Calculated properties

PBE predicts that L12 YIn₃ (remark: doubtful) has a density of states within about 0.4 eV of the Fermi energy of 0.404 states/eV per atom. LAK predicts that neutral Cu on the Mg site (next to 12 Cu and 4 Mg) in ordered Mg₀.₇₅Cd₀.₂₅Cu₂ (P4̄m2) (24-atom host supercell) has a density of states within about 0.4 eV of the Fermi energy of 0.360 states/eV per atom. LDA gives C3 Ge1 Pb2 Si3 Sn3 (Cm) (remark: doubtful) a density of states within about 0.4 eV of the Fermi energy of 0.238 states/eV per atom. PBE gives B2 AlCo (Pm3̄m) (remark: doubtful) a density of states within about 0.4 eV of the Fermi energy of 0.442 states/eV per atom. r2SCAN gives a Ti-on-Nb substitution in As2 Nb1 (I4/mmm) (11.1% Ti-doped) a density of states within about 0.4 eV of the Fermi energy of 0.436 states/eV per atom. r2SCAN+D4 gives neutral interstitial N in Ga2 La1 (P6/mmm) (24-atom host supercell) a density of states within about 0.4 eV of the Fermi energy of 0.406 states/eV per atom. PBEsol predicts that Ag2 Na1 (Fd3̄m) has a density of states within about 0.4 eV of the Fermi energy of 0.277 states/eV per atom. r2SCAN+rVV10 gives a Si-on-B substitution in calcite-type FeBO₃ (25% Si-doped) (remark: not the ground state) a density of states within about 0.4 eV of the Fermi energy of 0.441 states/eV per atom, a spin polarization near the Fermi level of -100 %, a M_tot per cell of 19 μ_B and a maximum atom-resolved spin moment of 4.123 μ_B. LAK gives a neutral Se vacancy (6-fold site) in Ti3Se4 (P63/m) (28-atom cell) a density of states within about 0.4 eV of the Fermi energy of 0.681 states/eV per atom. r2SCAN gives an I-on-Te substitution (next to 6 Ge) in Au1 Ge2 Sb1 Te5 (P3m1) (1/20 substitution) a density of states within about 0.4 eV of the Fermi energy of 0.458 states/eV per atom. PBEsol gives Al2 I1 La2 (P6₃/mmc) a density of states within about 0.4 eV of the Fermi energy of 0.486 states/eV per atom. r2SCAN predicts that B2 C1 Lu1 Ni2 (I4/mmm) (remark: doubtful: the average over energy may be far from the value at the Fermi level itself, and can even change the other way) has a density of states within about 0.4 eV of the Fermi energy of 0.386 states/eV per atom. r2SCAN predicts that neutral Al on the Pt site in B20 PtAl (P2₁3) (32-atom host supercell) has a density of states within about 0.4 eV of the Fermi energy of 0.163 states/eV per atom. r2SCAN gives Cu substituting for Ni in B20 NiSi (P213) (6.25% Cu) a density of states within about 0.4 eV of the Fermi energy of 0.353 states/eV per atom. PBE gives a Lu-on-Y substitution in Y1 Zn5 (P6/mmm) (25% Lu-doped) a density of states within about 0.4 eV of the Fermi energy of 0.333 states/eV per atom. PBEsol predicts that Ge3 Pb1 (P4̄m2) has a density of states within about 0.4 eV of the Fermi energy of 0.136 states/eV per atom. WC gives fluorite-type NiSi₂ a density of states within about 0.4 eV of the Fermi energy of 0.292 states/eV per atom. PBE gives a Sb-on-Nb substitution in C1 Mo1 N1 Nb1 (P3m1) (1/9 substitution) a density of states within about 0.4 eV of the Fermi energy of 0.349 states/eV per atom. PBEsol predicts that a neutral C vacancy (next to 3 Hf and 3 Ta) in HfTaNbC3 (P3m1) (24-atom cell) has a density of states within about 0.4 eV of the Fermi energy of 0.314 states/eV per atom. LDA gives a Ga-on-Ni substitution (next to 8 Fe and 4 Pt) in Co1 Fe4 Ni2 Pt1 (P4/mmm) (1/8 substitution) a density of states within about 0.4 eV of the Fermi energy of 1.061 states/eV per atom, a spin polarization near the Fermi level of -9.97 %, a M_tot per cell of 48.99 μ_B and a maximum atom-resolved spin moment of 2.398 μ_B. LDA gives an O-on-N substitution (next to 2 Hf and 4 Ti) in ordered Hf₀.₂₅Ti₀.₇₅N (C2/m) (6.25% O-doped) a density of states within about 0.4 eV of the Fermi energy of 0.396 states/eV per atom. PBEsol gives neutral Mg on the Y site (next to 6 Mg and 6 Y) in Mg1 Y2 (R32) (24-atom host supercell) a density of states within about 0.4 eV of the Fermi energy of 1.318 states/eV per atom. PBE predicts that Nb1 Se4 V1 (P6̄m2) has a density of states within about 0.4 eV of the Fermi energy of 0.574 states/eV per atom, a spin polarization near the Fermi level of -13.45 % and a maximum atom-resolved spin moment of 1.133 μ_B. PBE predicts that Al2 In1 Mg1 Si2 (Pmn2₁) has a density of states within about 0.4 eV of the Fermi energy of 0.324 states/eV per atom. rev-vdW-DF2 predicts that an Al-on-Si substitution (site 2 of 4) in C3 Mo1 Si2 (P3m1) (1/16 substitution) has a density of states within about 0.4 eV of the Fermi energy of 0.283 states/eV per atom. PBE gives a S-on-N substitution (next to 3 Hf and 3 Nb) in Hf1 N4 Nb2 Ta1 (P3m1) (1/16 substitution) a density of states within about 0.4 eV of the Fermi energy of 0.259 states/eV per atom. r2SCAN gives a neutral La self-interstitial in Ca1 Cu4 Ge4 La1 (C2/m) (30-atom host supercell) a density of states within about 0.4 eV of the Fermi energy of 0.265 states/eV per atom. r2SCAN predicts that a neutral Zr-site vacancy in Co7 Si6 Zr4 (Im3̄m) (34-atom host supercell) has a density of states within about 0.4 eV of the Fermi energy of 0.441 states/eV per atom. r2SCAN gives a Cu-on-Cd substitution in Cd1 P4 Sb2 Zn2 (P4̄2m) (1/4 substitution) a density of states within about 0.4 eV of the Fermi energy of 0.233 states/eV per atom. vdW-DF-cx gives Mo1 N4 Nb2 Ti1 (P3̄m1) a density of states within about 0.4 eV of the Fermi energy of 0.380 states/eV per atom. BLYP predicts that C5 N1 Nb3 Ta3 (C2) has a density of states within about 0.4 eV of the Fermi energy of 0.506 states/eV per atom. WC predicts that Co1 Sc1 Te1 (P4̄3m) (remark: doubtful: the average over energy may be far from the value at the Fermi level itself, and can even change the other way) has a density of states within about 0.4 eV of the Fermi energy of 0.603 states/eV per atom.